- K2SI3Br3 (space group Fmm2): LDA atomic volume 30.3 A^3/atom